| Formula | Case | Functional | Closest nonbonded contact between adsorbate H and surface Mg [Å] | Largest adsorption-induced change in Ta-N bond length [Å] |
|---|---|---|---|---|
| Ta(NtBu)(NEt2)3 adsorbed on bare MgO(100) | molecular adsorption, coverage 0.57 nm⁻² | r²SCAN+rVV10 | 2.46 | -0.012 |